Computed values

crystal; symmetry; theory; formation energy from the elements [eV/atom]; observed
cubic BaSnO3; Pm-3m; MS2; -2.30; -
sodium metaborate; R-3c; RPBE; -2.15; formation enthalpy -977 kJ/mol (298 K)
TbB4; P4/mbm; BLYP; -0.57; -
LaOs4Sb12; Im-3; SCAN; -0.26; -
tetragonal sodium thioantimonate; -; HSE06; -0.86; -
CsTmCdTe3; Cmcm; r²SCAN+D4; -1.27; -
WCl6; R-3; MACE-MPA-0 (a learned potential that was trained on PBE), at its own relaxed structure and not DFT's; -0.85; formation enthalpy -602.5 kJ/mol, or -0.8921 eV/atom (298 K)
orthorhombic YF3; Pnma; r²SCAN+D3; -4.52; formation enthalpy -1718 kJ/mol (orthorhombic)
cubic perovskite KMnF3; Pm-3m; rVV10; -2.70; -
CaCu5-type lanthanum pentanickel; P6/mmm; B3LYP; -0.37; formation enthalpy -161.4 kJ/mol (298 K, Al solution calorimetry)
AuTeI; P2_1/c; vdW-DF-cx; -0.07; -
niobium pentafluoride; C2/m; r²SCAN0; -3.42; formation enthalpy -432 kcal/mol (298 K)